r²SCAN predicts that the Mg 2p core level of MgNi3B2 (P6_422) (reference: magnesium, in space group 194) has a core-level binding energy referenced to the Fermi level of 49.51 eV, a binding energy shift ΔE_B of 0.01 eV, an initial-state core-level shift of -0.51 eV and a core-level shift due to final-state effects of 0.52 eV. r²SCAN predicts that SrAl2Ge2O8 (P-3) has an ε_∞ of 2.63, an ionic contribution to the dielectric constant of 4.18, a refraction index of 1.62, a double refraction of 0.000, an optical reflectivity at photon energies below E_g of 0.056 and an electronic dipole polarizability of 16.0 Å³ per formula unit.